Computed values

TiN(001)/InP(001) heterojunction with C replacing P at the interface (1.43×10¹⁴ per cm²) was studied in HSE (remark: the reference site may not be converged; an idealized interface; the same calculation in r2SCAN failed its lab check on Si and Ge), where its energy of segregation to the interface from within InP equals -0.98 eV.
the Bi-on-As or Bi-on-P substitutional defect at the interface of In$_{0.5}$Ga$_{0.5}$As on (001) InP (1.43×10¹⁴ per cm²) was studied in r²SCAN, where its energy of segregation to the interface from within InP equals -0.07 eV, its energy of segregation to the interface from within In$_{0.5}$Ga$_{0.5}$As equals 0.04 eV, its partition energy in In$_{0.5}$Ga$_{0.5}$As relative to InP equals -0.12 eV and its change in band lineup (In$_{0.5}$Ga$_{0.5}$As minus InP) equals 0.00 eV.